Simulation summary

MgZnGe2O6 (R3) / GGA-PBEsol / formation energy -1.98 eV atom⁻¹